{"compound": "electron-impact fragmentation of GaCl(AsH3) gas into the anion GaCl⁻ and the cation AsH3⁺", "method": "CCSD(T)//ωB97X-D3(BJ)", "remark": "not checked against measurements", "reaction threshold energy from thermochemistry at 0 K [eV]": 9.59}
{"compound": "gas-phase dissociative ionization e⁻ + ZnH(NMe2) → ZnH⁺ + NMe2 + 2 e⁻", "method": "PBE0-D3(BJ)//ωB97X-D3(BJ)", "remark": "not checked against measurements", "reaction threshold energy from thermochemistry at 0 K [eV]": 10.73}
{"compound": "gas-phase dissociative electron attachment e⁻ + GaH2(SMe) → GaH2 + SMe⁻", "method": "B2GP-PLYP-D3(BJ)//ωB97X-D3(BJ)", "remark": "not checked against measurements", "reaction threshold energy from thermochemistry at 0 K [eV]": 1.84}
{"compound": "H-loss channel forming AsH2AsH⁻ in DEA to gaseous As2H4", "system": "parent molecule: diarsane", "method": "B2GP-PLYP-D3(BJ)//ωB97X-D3(BJ)", "remark": "not checked against measurements", "reaction threshold energy from thermochemistry at 0 K [eV]": 1.49}
{"compound": "ionizing collision of an electron with a free RhF(OH) molecule producing Rh(OH) + F⁺ + 2e", "method": "CCSD(T)//ωB97X-D3(BJ)", "remark": "not checked against measurements", "reaction threshold energy from thermochemistry at 0 K [eV]": 21.76}
{"compound": "the gas-phase ion-pair formation e⁻ + AlBrI → AlBr⁺ + I⁻ + e⁻", "method": "ωB97M-V//ωB97X-D3(BJ)", "remark": "not checked against measurements", "reaction threshold energy from thermochemistry at 0 K [eV]": 7.54}
{"compound": "ionizing collision of an electron with a free SF2Br molecule producing SFBr + F⁺ + 2e", "method": "ωB97M-V//ωB97X-D3(BJ)", "remark": "not checked against measurements", "reaction threshold energy from thermochemistry at 0 K [eV]": 19.50}
{"compound": "gas-phase dissociative electron attachment e⁻ + nPrSH → nPr + SH⁻", "system": "parent molecule: 1-propanethiol", "method": "CCSD(T)//ωB97X-D3(BJ)", "remark": "not checked against measurements", "reaction threshold energy from thermochemistry at 0 K [eV]": 0.87}
{"compound": "the gas-phase dissociative electron attachment e⁻ + OAc → CO2⁻ + CH3", "system": "parent molecule: the neutral radical of the acetato ligand", "method": "r2SCAN-D4//ωB97X-D3(BJ)", "remark": "not checked against measurements", "reaction threshold energy from thermochemistry at 0 K [eV]": -0.06}
{"compound": "the gas-phase dissociative electron attachment e⁻ + Ti(NMe2)2(OH) → Ti(NMe2)2 + OH⁻", "method": "B2GP-PLYP-D3(BJ)//ωB97X-D3(BJ)", "remark": "not checked against measurements", "reaction threshold energy from thermochemistry at 0 K [eV]": 3.57}
{"compound": "the gas-phase dissociative electron attachment e⁻ + SnF4(NMe3) → SnF3(NMe3)⁻ (as loosely held pieces) + F", "method": "B2GP-PLYP-D3(BJ)//ωB97X-D3(BJ)", "remark": "not checked against measurements", "reaction threshold energy from thermochemistry at 0 K [eV]": 1.58}
{"compound": "ionizing collision of an electron with a free BH2(PH3) molecule producing BH(PH3) + H⁺ + 2e", "method": "CCSD(T)//ωB97X-D3(BJ)", "remark": "not checked against measurements", "reaction threshold energy from thermochemistry at 0 K [eV]": 17.79}
{"compound": "gas-phase ion-pair formation e⁻ + Sb(vinyl)3 → Sb(vinyl)2⁺ + C2H3⁻ + e⁻", "method": "ωB97M-V//ωB97X-D3(BJ)", "remark": "not checked against measurements", "reaction threshold energy from thermochemistry at 0 K [eV]": 9.18}
{"compound": "dissociative attachment process e + MoOS → O⁻ + MoS in the gas phase", "method": "r2SCAN-D4//ωB97X-D3(BJ)", "remark": "not checked against measurements", "reaction threshold energy from thermochemistry at 0 K [eV]": 4.94}
{"compound": "gas-phase dissociative electron attachment e⁻ + InCl3(NMe3) → InCl2(NMe3)⁻ + Cl", "method": "r2SCAN-D4//ωB97X-D3(BJ)", "remark": "not checked against measurements", "reaction threshold energy from thermochemistry at 0 K [eV]": 1.49}
{"compound": "gas-phase dissociative ionization e⁻ + W(SiMe3)F5 → WF5⁺ + SiMe3 + 2 e⁻", "method": "B2GP-PLYP-D3(BJ)//ωB97X-D3(BJ)", "remark": "not checked against measurements", "reaction threshold energy from thermochemistry at 0 K [eV]": 11.05}